Calculated properties

initially bare monoclinic HfO2(-111), after replacing 5.3 O per nm² by S, 1.31 nm² cell | r²SCAN+rVV10 (remark: from a provisional projection) | S-Hf ICOHP (avg.), added S attached to 2 Hf -5.11 eV | ICOBI_avg (S–Hf) for added S with 2 S–Hf bonds 0.97